Formula  Space group  Method  ΔEf [eV/atom]
Sb2OCl8  No. 12  r2SCAN+D4  -0.9